Simulation summary

[MS1] trigonal BaVPO6 [P312]: harmonic average of the effective mass of holes over crystal directions = 1.419 m_e